Computed values

A zirconium atom occupying an yttrium lattice site in gamma-Y$_{2}$Si$_{2}$O$_{7}$ [P2$_{1}$/c] (x_Zr = 25%) was studied in DFT (r2SCAN), where its total magnetic moment per cell equals 1 μB and its largest single-site spin moment (m$_{max}$) equals 0.692 μB. Within WC, the (11-20) surface plane of CaBaS$_{2}$ [R-3m] (6.3 Å thick film) is found to have an electron affinity χ of 2.26 eV. Within r²SCAN+D4, CsAgO [I4/mmm] is found to have a calculated largest E$_{g}$ near the Fermi energy of 1.831 eV and a calculated E$_{LUMO}$ − E$_{HOMO}$ of 1.831 eV. A 2D form of Sn$_{2}$S$_{2}$SeTe [Cm] (1 ML) was studied in rVV10 (remark: doubtful), where its WF equals 5.75 eV. Within PET-OMat-S (machine-learned potential), the (010) surface plane of CuSe$_{2}$ [Pnnm] (12.2 Å thick film) is found to have a surface formation energy of 0.12 J/m². The (101) surface of CuAl2-type CrSb2 [I4/mcm] (10.6 Å film) was studied in DFT (r2SCAN) (remark: doubtful: it includes the strain energy of another functional's geometry), where its surface formation energy equals 0.45 J/m². Within DFT-PBEsol, the (110) surface of TlPbI3 [Cmcm] (8.7 Å film) is found to have a surface formation energy of 0.17 J/m². Within DFT-PBE, BaMnCoAs$_{2}$ [I-4m2] (remark: doubtful) is found to have a volume of 20.8 Å3/atom. The (100) surface plane of HfO$_{2}$ [P4$_{2}$/nmc] (9.0 Å thick film) was studied in DFT-PBE, where its ionisation energy equals 5.02 eV. A slab cut parallel to the (110) plane of LiI (with a thickness of about 11 Å) was studied in DFT-PBE, where its ionisation energy equals 5.78 eV. VMoN$_{2}$ [P6$_{3}$/mmc] was studied in DFT (LDA), where its density of electronic states g(E) within roughly 0.2 eV on either side of the Fermi level equals 0.432 states/eV per atom. A sheet of Sn2PtSSe5 [Cm] (1 layer) was studied in SevenNet-l3i5+D3(BJ) (machine-learned potential), where its cleavage energy equals 0.42 J/m². Within rigid-ion Morse (force field), the (100) surface plane of TiGeO$_{4}$ [Imm2] (3.7 Å thick film) is found to have a surface formation energy of 0.72 J/m². LiCo$_{3}$Fe$_{3}$Ge$_{4}$ [R3m] was studied in DFT-PBE, where its ΔH$_{f}$ equals -0.19 eV/atom. Within Stillinger-Weber (force field), HgZn$_{3}$Te$_{3}$Se [Cm] is found to have an incompressibility of 56 GPa. Within optB88-vdW, the (11-20) surface plane of ZrNbN$_{2}$ [P-6m2] (9.2 Å thick film) (remark: doubtful: it includes the strain energy of another functional's geometry) is found to have a surface formation energy of 2.65 J/m².